Compound	System	Theory	Remark	Average initial-state Ti 2p core-electron binding energy shift (ΔCEBE) from the mean line in the electrode interior [eV]	Minimum initial-state Ti 2p core-level shift relative to the mean line inside the electrode [eV]	Highest titanium 2p core-level binding-energy shift (initial state) from the average over the interior of the electrode [eV]
TiN(001)/monoclinic HfO₂(010)/TiN(001) capacitor with excess oxygen (3.7 atoms/nm²)	model's 36 Ti atoms bonded to six N in the electrode in a stack	PBEsol on r2SCAN geometries	atoms' shifts narrowly missed their lab check; one small model of the interface	0.06	-0.03	0.15